PbSnTe2 in R3m, #160, antisite lead on the tin sublattice (Pb_Sn), optimal growth conditions for forming the defect by r²SCAN+rVV10 with HSE06 band edges (remark: further charges may be stable) => formation energy in the 0 charge state with the Fermi level at the valence band maximum 0.01 eV
rhombohedral LaAlO3 in R-3c, Ca on La's site next to Mg on Al's site by HSE (remark: a level of Ca_La–Mg_Al may be missing; shallow levels aren't counted) => lowest stable charge state -2 e
Sc6Fe in Pnma, #62 by r²SCAN => number of electrons outside the atoms per formula unit 0.42
Zr3CoIr2Al3 in P-62m, #189 by r²SCAN + spin-orbit coupling => orbital magnetic moment of cobalt with spins along c 0.036 Bohr magnetons
PdRhO3 in Cmmm, #65 by r²SCAN => θ_CW 154 K, total magnon bandwidth W_mag 158 meV, highest magnon speed 15 km/s, minimum spin-wave velocity 11 km/s
La8Pd4O21 in P63cm by HSE => magnitude of the largest O magnetic moment within atomic spheres 0.28 Bohr magnetons, magnitude of the largest Pd magnetic moment within atomic spheres 0.15 Bohr magnetons
wurtzite AlN in P63mc, Ti on Al's site by DD-RSH-CAM => donor ionization energy (0/+) 2.53 eV, (−/0) level's depth below the conduction band minimum 0.94 eV
Rh2FeIn in P4/mmm, #123 by r²SCAN => modulus of rigidity (G) 59.9 GPa, E-modulus 162 GPa, A^U 3.1
Pbca PdS2(001) on P4/nmm BiOCl(001) by r²SCAN+rVV10 with HSE06 band edges (remark: this method missed its lab check) => conduction-band edge of PdS2 above that of BiOCl 0.36 eV
MnCrTe3 in R-3, #148 by r²SCAN + spin-orbit coupling => orbital magnetic moment of manganese with spins along c 0.041 Bohr magnetons, orbital magnetic moment of chromium with spins along c 0.015 Bohr magnetons, orbital magnetic moment of tellurium with spins along c 0.038 Bohr magnetons, orbital moment μ_L of Mn for spins parallel to the a axis 0.045 Bohr magnetons, orbital moment μ_L of Cr for spins parallel to the a axis 0.016 Bohr magnetons, orbital moment μ_L of Te for spins parallel to the a axis 0.035 Bohr magnetons
MoCo2Ni in I4/mmm, #139 by r²SCAN => elastic stiffness C11 411 GPa, elastic stiffness C12 68.8 GPa, elastic stiffness C13 193 GPa, elastic stiffness C33 265 GPa, elastic stiffness C44 157 GPa, elastic stiffness C66 22.2 GPa
LaMgB3O7 in Cmme, electrons by HSE06 + spin-orbit coupling => maximum PF/τ at room temperature 17 ×10¹⁰ W/(m K² s), maximum PF/τ at 600 K 36 ×10¹⁰ W/(m K² s), maximum PF/τ at 900 K 48 ×10¹⁰ W/(m K² s)
Ba2MgPtO6 in Fm-3m by HSE => magnitude of the largest Pt magnetic moment within atomic spheres 0.71 Bohr magnetons, magnitude of the largest O magnetic moment within atomic spheres 0.19 Bohr magnetons
PaOBr in P2/m, #10 by r²SCAN+rVV10 shifted to the HSE06 gap => calculated blueshift of the absorption onset from the bandgap 0.00 eV, lowest photon energy with direct absorption coefficient α_dir ≥ 10 μm⁻¹ 1.09 eV, α at 589 nm (direct transitions only) 40 per μm, ideal solar cell efficiency for a 0.5 μm thick absorber with direct absorption only 31.9 %
IrZn2 in P4/mmm by r²SCAN => electric field gradient V_zz at Ir -32.5 ×10²¹ V/m², EFG asymmetry parameter η at the Ir site 0.00, magnitude of the Ir quadrupole coupling constant 642 MHz, position of the highest-frequency peak in the iridium NQR spectrum 321 MHz
MgVO3 in P-1 by r²SCAN+U => net magnetization 0.00 μB per atom
ordered Hg0.5Zn0.5S in P-4m2, #115, native mercury interstitial (Hg_i), optimal growth conditions for forming the defect by r²SCAN with HSE06 band edges (remark: further charges may be stable) => formation energy ΔE_f with the Fermi level at the center of the bandgap 1.25 eV
corundum-type Mg4Nb2O9, substitutional fluorine on the oxygen site (F_O), Wyckoff position 6f (0.29, 0, 0.25), growth conditions most favorable for the defect by r²SCAN with HSE06 band edges (remark: further charges may be stable) => formation energy ΔE_f with the Fermi level at the center of the bandgap -0.75 eV
Cd5OS4 in I-4m2, #119, native sulfur interstitial (S_i), optimal growth conditions for forming the defect by r²SCAN with HSE06 band edges => formation energy in the +4 charge state with the Fermi level at the valence band maximum 0.81 eV, formation energy in the +3 charge state with the Fermi level at the valence band maximum 0.43 eV, formation energy in the +2 charge state with the Fermi level at the valence band maximum 0.28 eV
ceria (CeO2), tungsten interstitial (W_i) by r²SCAN with HSE06 band edges (remark: further charges may be stable) => zero-phonon line for electron capture in charge state +6 1.83 eV
Na2UV2O6 in C2/m, #12 by r²SCAN+U shifted to the HSE06 gap => α at 589 nm (direct transitions only) 3.4 per μm
Co2RhIrSe8 in P2/m, #10 by r²SCAN + spin-orbit coupling => anisotropy constant K 0.31 MJ/m³, MAE 0.21 meV per magnetic atom
Ru3Al2B2 in Cmmm, #65, neutral missing aluminum atom (V_Al), Al-rich conditions by r²SCAN => formation energy without structural relaxation 2.94 eV
NiRh2Pt9 in P4/mmm, #123 by r²SCAN + spin-orbit coupling => orbital magnetic moment of nickel with spins along c 0.020 Bohr magnetons, orbital magnetic moment of rhodium with spins along c 0.041 Bohr magnetons, orbital moment μ_L of Ni for spins parallel to the a axis -0.007 Bohr magnetons, orbital moment μ_L of Rh for spins parallel to the a axis 0.039 Bohr magnetons